{"formula": "PbNi4Sc", "sg": "Cmmm", "xc": "r2SCAN meta-GGA", "lowest ω_opt(Γ) (< 0 if imaginary) [cm⁻¹]": -29.09}
{"formula": "MoHf2Zr", "sg": "P4/mmm", "xc": "PET-OMat-S (machine-learned potential)", "average volume per atom [Å³ per atom]": 21}
{"formula": "SnGe5C2", "sg": "Cmm2", "case": "pressurized to 2 GPa", "xc": "r2SCAN meta-GGA", "calculated energy band gap [eV]": 0.0}
{"formula": "Cd3Mg2STe4", "sg": "R3m", "xc": "HSE06 hybrid DFT", "calculated energy band gap [eV]": 1.3}
{"formula": "BaSc2Y", "sg": "P4/mmm", "xc": "MACE-MPA-0 (machine-learned potential)", "average volume per atom [Å³ per atom]": 34}
{"formula": "AlGaB2N4", "sg": "R3m", "xc": "HLE17", "hole effective mass (harmonic mean over directions) [m0]": 0.696}
{"formula": "NiMoGe2", "sg": "P4mm", "xc": "MS-B86bl", "remark": "doubtful: it includes the strain energy of another functional's geometry", "ΔHf [eV/atom]": 0.0}
{"formula": "MnPtTe4", "sg": "P2/m", "xc": "DFT-LDA", "remark": "not the ground state", "density of electronic states g(E) within roughly 0.2 eV on either side of the Fermi level [states/eV per atom]": 0.624, "DOS spin polarization near EF [%]": -20.61, "maximum local spin moment [μ_B]": 3.007}
{"formula": "33R-SiC", "sg": "R3m", "case": "+1% biaxial strain in the (11-20) plane", "xc": "PBEsol+D3(BJ)", "calculated Eg^dir [eV]": 2.948, "experiment": "unstrained SiC (cubic, F-43m): smallest direct gap = 6.0 eV (300 K)"}
{"formula": "Ni2MgP2", "sg": "Fmmm", "xc": "HSE06 hybrid DFT", "density of electronic states g(E) within roughly 0.4 eV on either side of the Fermi level [states/eV per atom]": 0.299}
{"formula": "SrZn2TeO6", "sg": "R-3", "xc": "GGA-PBEsol", "G_Hill [GPa]": 45.09, "aggregate Young's modulus Y (VRH) [GPa]": 117.8, "C11 [GPa]": 218.5, "C12 [GPa]": 99.78, "C13 [GPa]": 52.27}
{"formula": "Zr2WNi", "sg": "P4/mmm", "xc": "GGA-PBEsol", "bulk modulus B0 [GPa]": 158}
{"formula": "ZnMgSeTe", "sg": "R3m", "xc": "PBEsol+D3(BJ)", "hole effective mass (harmonic mean over directions) [m0]": 0.254}
{"formula": "GaAsSSe3", "sg": "P1", "case": "constrained to the InAsSSe3 lattice", "xc": "GGA-PBEsol", "lowest ω_opt(Γ) (< 0 if imaginary) [cm⁻¹]": 35.30}
{"formula": "Al3Ga2PN4", "sg": "R3m", "xc": "SevenNet-0 (machine-learned potential)", "G_Hill [GPa]": 64.01, "aggregate Young's modulus Y (VRH) [GPa]": 169.0, "C11 [GPa]": 245.0, "C12 [GPa]": 96.27, "C13 [GPa]": 103.8, "C33 [GPa]": 322.9}
{"formula": "In2Zn2SrBa", "sg": "P-3m1", "xc": "rev-vdW-DF2", "density of electronic states g(E) within roughly 0.2 eV on either side of the Fermi level [states/eV per atom]": 0.518}